Simulation summary

Calculations on BaLa2SnO6 (R-3) with PBEsol yield a heat of formation of -2.76 eV/atom. With BEEF-vdW, we obtain for Zn6HgS7 (R3m, rhombohedral) (remark: doubtful: it includes the strain energy of another functional's geometry) a heat of formation of -0.73 eV/atom.